Computed values

* TlAuCl4 (I41/a): r2SCAN meta-GGA electronic permittivity 4.64
* NaInS2 (R-3m): r2SCAN meta-GGA electronic permittivity 5.34, lowest optical vibration at Γ 124 cm⁻¹, highest vibration at Γ, with the longitudinal shift 316 cm⁻¹, mean frequency of the polar vibrations 186 cm⁻¹